Simulation summary

Si(100)-(2×1), with one F on each dimer atom, etch step (*Si)2(*SiF)SiF + F2(g) → (*Si)(*SiF)SiF2 + *SiF (F2 breaking the Si-Si back bond; doped with As; As in place of a subsurface Si, two bonds from the site), 1.18 nm² cell | r²SCAN+rVV10 (remark: not checked against measurements; a state is metallic, and so sensitive to the k-mesh; for very heavy doping, and the dopant's effect is uncertain by about 0.1 eV) | reaction energy (from the separated reactants to the product): -7.13 eV
w-Al0.75Sc0.25N:Y with Y at 16.7% of cation sites, (0001) film under -2% biaxial strain, one quasirandom Al28Sc12Y8N48 supercell, lowest of the unconstrained polarization-reversal paths found, 48 f.u. reversed | r²SCAN+rVV10 (remark: not checked against measurements) | switching barrier: 50.2 meV per formula unit
gaseous GaOCl, name: chlorooxogallium | r²SCAN-D4//ωB97X-D3(BJ) (remark: not checked against measurements) | vertical ionization energy: 10.33 eV | adiabatic ionization energy: 10.10 eV | vertical electron affinity: 0.82 eV | adiabatic electron affinity: 1.88 eV | anion vertical detachment energy: 2.96 eV
unimolecular decomposition of GaF2(NH2)(g) to GaF(NH2)(g) and F(g) | CCSD(T)//ωB97X-D3(BJ) (remark: not checked against measurements) | bond dissociation energy at 0 K: 5.51 eV
aluminum arsenide, Hf_Al, q = +1, n_def = 1 × 10²⁰ cm⁻³, no scattering by free carriers | r²SCAN + T-matrix and Boltzmann transport (remark: this method missed its lab check on dopants that give free carriers; the defect's scattering is probably a little low) | lattice thermal conductivity at 300 K (free paths limited by boundaries to 20 nm): 6.71 W/(m K) | lattice thermal conductivity at 300 K (free paths limited by boundaries to 100 nm): 12.8 W/(m K) | lattice thermal conductivity at 300 K (free paths limited by boundaries to 1000 nm): 19.5 W/(m K)
tantalum hemicarbide (space group P-3m1), H hopping between interstitial positions, tunneling neglected, along the fastest diffusion direction, which lies in the (001) plane | r²SCAN + harmonic transition-state theory (remark: not checked against measurements) | log10 of the diffusivity in m²/s (100 °C): -12.5 | log10 of the diffusivity in m²/s (400 °C): -9.7 | log10 of the diffusivity in m²/s (800 °C): -8.5 | activation energy of diffusion (Arrhenius slope at 400 °C): 0.46 eV | log10 of the diffusion prefactor D0 in m²/s (400 °C): -6.3
interstitial O2 molecule in amorphous In-Ga-Zn oxide (In:Ga:Zn = 2:3:1), site by a void, relaxed structure for q = 0: triplet O2, zero metal coordination on each O | HSE06 (relaxed in HSE06) (remark: a learned potential made the glass; not checked against measurements, and a related check on crystals missed; one site in one model) | transition level below conduction band (0/-2): 0.80 eV | transition level below conduction band (0/-1): 0.37 eV | transition level below conduction band (-1/-2): 1.24 eV
α-quartz silica, V_O, charge -1, spin 1/2, about C1 symmetry, nucleus: O with 2 Si at 1.58 to 1.70 Å, 1.7 Å from the atom with the most spin | PBEsol on HSE06 geometries (remark: a lower, rearranged state exists) | isotropic ¹⁷O hyperfine coupling a: -110 MHz | axial ¹⁷O hyperfine coupling b (A∥ = a + 2b): -9.03 MHz | quadrupole coupling eQVzz/h of ¹⁷O: -4.82 MHz | net spin on the atom (in its Voronoi cell): 0.079 electrons
interstitial hydrogen in amorphous Ga2O3, 180-atom supercell, sample 5, EF at the CBM, referenced to ½H2 | DD-PBE0 (remark: a learned potential made the glass; not checked against measurements) | formation energy at the most stable site (charge +1): 0.30 eV | formation energy at the most stable site (charge -1, counting only the hydride at -1): -0.65 eV
first transition state for Ge-O bond cleavage by HF with H3O⁺ in the GeO2 cluster model GeCl3-OGeH3 in water, 3 further explicit waters, etchant at 1 mol/L, its parts already together, associative path; at this point: Ge-F forms and H transfer | B3LYP-D4/C-PCM | Ge-O distance (bond to the leaving group): 1.760 Å | magnitude of the imaginary frequency: 168 cm-1 | Ge-F distance (forming bond): 2.412 Å | angle between the forming bond and the bond to the leaving group: 79 degrees
the reaction SiF* → F* + Si* on Si-terminated NiSi2(111) | optB88-vdW//rev-vdW-DF2 (remark: not checked against measurements) | reaction energy (each species adsorbed separately): -0.65 eV
an isolated pair of neutral C and Cd atoms, lowest electronic state found, classical scattering by the repulsive part of the potential, by centre-of-mass energy | scalar-relativistic LDA (remark: not checked against measurements) | momentum-transfer cross section (at 100 eV): 2.56 Å² | momentum-transfer cross section (at 300 eV): 1.49 Å² | momentum-transfer cross section (at 1000 eV): 0.732 Å² | momentum-transfer cross section (at 3000 eV): 0.319 Å²